With r²SCAN+rVV10, we obtain for RuO4 adsorbed on a full inhibitor layer of HCOOH (bound by HCOOH + OH* → CHO2* + H2O; 4.1 per nm²), less one molecule per cell, on a-SiO2 with an OH site density of 4.1 sites/nm² (1.45 nm² cell) (remark: one patch of a glass that a learned potential made; the slab has a lower form) a shortest distance from the molecule's Ru to an inhibitor's O of 2.98 Å, a height of the precursor's Ru above the undisturbed layer's top heavy atom of -3.1 Å and a net Bader charge of the adsorbed molecule of -0.04 e.